[r²SCAN] ErPtAs [P63/mmc, #194]: calculated density = 12.33 g/cm3, decomposition energy (negative if stable) = 12 meV per atom, density of states at the Fermi level = 0.21 per eV per atom
[r²SCAN+rVV10] BaPt2SnBi [P21/m, #11], (010) facet: electron work function = 3.76 eV
[r²SCAN] Pt3Sn2Sb4 [Pbca, #61]: net magnetization = 0.00 μB/atom
[r²SCAN] Fe3Pd [Fm-3m, #225]: average vacancy-set energy = 1.30 eV